amorphous InGaZnO4 cooled from the melt at 3 K/ps, Zn atom (with a share of the trapped electrons; neighbours O at 1.97, 2.04 and 2.12 Å; nearest metal Ga at 2.55 Å; 1.8 Å from the defect) at an O vacancy (charge 0; the missing O was bonded to 2 Ga and 2 Zn; nearest metals Ga at 1.5 Å, Zn at 1.8 Å, Zn at 1.9 Å, Ga at 2.4 Å and Zn at 3.5 Å) | LAK ΔSCF on r²SCAN geometries (remark: not checked against measurements; a learned potential made the glass) | core-level Zn 2p binding-energy shift (relative to its element's mean in the defect-free film) 0.22 eV